{"formula": "shorted FeCAP made of (111)-oriented Pca21 Hf0.5Zr0.5O2 and Ru(0001) electrodes", "case": "6 cation planes thick, ordered alloy, hcp Ru strained to fit the film, abrupt single-domain model, polarization counted from cubic fluorite, with 1/2 O added and 1/2 H added for each outermost cation at its top interface, polarized toward the top interface", "xc": "LDA on r²SCAN+rVV10 geometries", "remark": "not checked against measurements; the film became distorted at an interface; includes any change in the interface's reconstruction", "energy change from the stoichiometric interface (relative to O2 and H2 at 0 K, uncorrected) [eV per OH added]": -3.86}